{"formula": "electron-impact cracking of SiH(NH2)3 gas to Si(NH2)3⁺ + H + 2e⁻", "xc": "CCSD(T)//ωB97X-D3(BJ)", "remark": "not checked against measurements", "thermochemical threshold at 0 K [eV]": 9.42}
{"formula": "the third intermediate in the aqueous cleavage of the Si-O bond of SiF2-O in the ring SiF2O(SiH2O) (a cluster model of strained SiO2) by HF", "case": "3 further explicit waters, etchant at 1 mol/L, associative path; at this point: adduct", "xc": "ωB97M-V/SMD//B3LYP-D4", "Wiberg bond index (WBI) for the Si-O bond to the departing group": 0.33, "IAO atomic charge at the Si centre [e]": 1.97, "IAO charge on the leaving O [e]": -0.87}
{"formula": "product complex (PC) for the ligand exchange TiBr4(g) + Al(CH3)3(g) → Ti(CH3)Br3(g) + Al(CH3)2Br(g)", "case": "singlet", "xc": "PW6B95-D3(BJ)//ωB97X-D3(BJ)", "remark": "not checked against measurements", "enthalpy minus the summed enthalpies of the isolated reactants, all at 298 K [kJ mol⁻¹]": -72.8}
{"formula": "wurtzite AlN", "sg": "P63mc", "case": "interstitial H next to interstitial N, charge -2, atom: Al with 1 H at 1.76 Å and 4 N at 1.79 to 1.98 Å, 1.8 Å from the defect", "xc": "r²SCAN ΔSCF", "remark": "such values missed their lab check, which had only other elements", "Al 2p binding energy shift with respect to the pristine bulk [eV]": -1.73, "initial-state term of ΔE_B(Al 2p) (defective minus perfect crystal) [eV]": -1.61, "final-state contribution to the Al 2p core-level shift relative to the perfect crystal [eV]": -0.12}
{"formula": "Au(111) with 0.9×10¹⁴ F/cm² on its terrace", "case": "etch step *AuF2 + *F → AuF3(g) (the Au is an adatom, and takes F from the terrace), 1.16 nm² cell", "xc": "r²SCAN+rVV10", "remark": "not checked against measurements", "energy barrier [eV]": 0.89, "barrier for the reverse step, starting from the adsorbed products [eV]": 0.13, "highest overall barrier between any state and a later state, with the desorption step counted [eV]": 3.83}
{"formula": "Cu native-oxide surrogate, Cu2O(100) with 5.6 bridging OH per square nanometer", "case": "reaction C6H11O* + H* → C6H12O at a full inhibitor layer of 3-hexyne (bound by hexyne + H* → C6H11*; 2.8 per nm²), 1.43 nm² cell", "xc": "transition-state theory on rev-vdW-DF2//r²SCAN+rVV10", "remark": "r2SCAN+rVV10 missed its lab check on layers' densities and losses", "base-10 logarithm of the per-site net rate in s⁻¹ at 150 °C, assuming no competing reactions": -11.1, "base-10 logarithm of the per-site net rate in s⁻¹ at 250 °C, assuming no competing reactions": -5.3, "base-10 logarithm of the per-site net rate in s⁻¹ at 350 °C, assuming no competing reactions": -1.4, "base-10 logarithm of the per-site net rate in s⁻¹ at 450 °C, assuming no competing reactions": 1.4}
{"formula": "gas-phase dissociation Ru(chd)⁺ → Ru + chd⁺", "case": "chd: 1,3-cyclohexadiene", "xc": "ωB97M-V//ωB97X-D3(BJ)", "remark": "not checked against measurements; unsure, as CCSD(T) disagrees; an atom's spin-orbit lowering may be too small", "ΔE_diss(0 K) [eV]": 4.13}
{"formula": "gaseous RhF(CO)2", "case": "name: dicarbonylfluororhodium", "xc": "binary-encounter-Bethe (BEB) theory on Hartree-Fock orbitals with an ωB97M-V threshold", "remark": "not checked against measurements; Hartree-Fock's electronic state may differ from DFT's", "electron-impact ionisation rate coefficient for Maxwellian electrons at kT = 2 eV [m³/s]": 1.5e-16, "electron-impact ionisation rate coefficient for Maxwellian electrons at kT = 3 eV [m³/s]": 1.3e-15, "electron-impact ionisation rate coefficient for Maxwellian electrons at kT = 5 eV [m³/s]": 9.3e-15, "electron-impact ionisation rate coefficient for Maxwellian electrons at kT = 10 eV [m³/s]": 5.6e-14}
{"formula": "H-terminated Si(001)-(2×1)", "case": "band of the Si-H stretch of SiH bonded to two Si (one mode per cell) at the reacting site after the step H* + H* → H2(g) (with both atoms from the first of two neighbouring top atoms that aren't dimerised (SiH-H and SiH-H); each site atom also has an outer H), 2.4 nm² cell", "xc": "r²SCAN+rVV10", "remark": "not checked against measurements; this method's intensities are noisy on Si and Ge, and weak ones by twofold or more; the product may have lower forms", "absolute IR intensity A per cell (E-field perpendicular to the surface) [km/mol]": 14}
{"formula": "amorphous phase of In-Ga-Zn-O with 2:1:1 cation stoichiometry", "case": "In atom (bonded to 5 O; 3.50 Å from the defect) at an O vacancy (charge +2; the missing O was bonded to 2 In, 1 Ga and 1 Zn; nearest metals In at 2.1 Å, Zn at 2.4 Å, Ga at 2.4 Å, In at 2.7 Å and In at 3.5 Å)", "xc": "r²SCAN", "remark": "not checked against measurements; a learned potential made the glass; the structure isn't a minimum in HSE06; without the cell's charged background, about 0.2 eV higher per unit of positive charge; with the core hole its sign may differ", "initial-state In 1s core-level binding energy shift relative to the In average in the defect-free film [eV]": 0.03, "ΔE_B(In 1s, initial state) with respect to the same site in the defect-free cell [eV]": 0.05}
{"formula": "adsorbate-free Ir(111)", "case": "C atom (in C2H6In; bonded to 3 H and In; one of 2 alike) of the adsorbed product of the step InMe3 → InMe2* + Me*, coverage 0.98 per nm²", "xc": "RPBE ΔSCF on r²SCAN+rVV10 geometries", "remark": "its lab check passed, but had no case like this; the product may have lower forms", "C 1s core-electron binding energy (CEBE) from E_F on a scale anchored to one measured line [eV]": 282.72}
{"formula": "amorphous InGaZnO4", "case": "H atom (of a hydroxyl; nearest O at 0.976 and 1.93 Å; its O has Zn at 2.00 Å (which has 4 O), In at 2.17 Å (3 O)) at interstitial H (charge -1; as a hydroxyl; nearest metals In at 2.6 Å, Zn at 2.6 Å, Ga at 2.7 Å, Ga at 2.8 Å and In at 3.0 Å)", "xc": "r²SCAN", "remark": "such values missed their lab check, which had only other elements; a learned potential made the glass; metals trap two of the electrons, and in HSE06 such forms are almost never as stable as charge +1; includes a lasting rearrangement of the glass", "NQCC C_Q for ²H [MHz]": 0.260, "electric-field-gradient (EFG) asymmetry η": 0.08}
{"formula": "Al3Sc", "sg": "Pm-3m", "case": "unsupported 1.89-nm-thick nanosheet with (111) faces, made, 8 atomic layers, with 3.5 F atoms/nm² adsorbed in an ordered layer on the top face, 300 K, current along [1-21]", "xc": "r²SCAN", "remark": "not checked against measurements", "width-normalized ballistic conductance [G₀/nm]": 7.72, "ballistic conductance normalised to cross-sectional area [×10¹⁵ S/m²]": 0.317, "ballistic conductance per unit area relative to bulk": 0.564, "relative conductivity σ/σ_bulk (constant-τ approximation, same τ for both)": 0.299, "ballistic conductance normalised by that of the bare film for the same transport direction": 0.838}
{"formula": "CoSi2", "sg": "Fm-3m", "case": "unsupported 1.84-nm-thick nanosheet with (111) faces, made, 18 atomic layers, both faces Si-terminated and cut 0.77 Å above the next Co layer, with 8.2 H atoms/nm² adsorbed in an ordered layer on the top face", "xc": "r²SCAN", "remark": "not checked against measurements", "energy of adsorption per hydrogen atom from 1/2 H2, negative when bound, neglecting zero-point vibrations [eV]": -0.41}
{"formula": "Os (hcp) bicrystal with a (20-25) symmetric tilt boundary, rotation axis [1-210]", "xc": "r²SCAN", "remark": "a lower structure may exist; may depend on the cell's size", "maximum interstitial hole radius (hole center to nearest nucleus) [angstrom]": 2.12}
{"formula": "BaGe2Ru2", "sg": "Fddd", "case": "r2SCAN structure, axes a < b < c", "xc": "HSE", "ballistic conductance per unit area across the (001) plane [×10¹⁵ S/m²]": 0.0449, "ballistic conductance per unit area across the (100) plane [×10¹⁵ S/m²]": 0.0842, "ballistic conductance per unit area across the (010) plane [×10¹⁵ S/m²]": 0.103, "ballistic conductance per unit area across the (110) plane [×10¹⁵ S/m²]": 0.0866, "ballistic conductance per unit area across the (101) plane [×10¹⁵ S/m²]": 0.0782, "ballistic conductance per unit area across the (011) plane [×10¹⁵ S/m²]": 0.0867}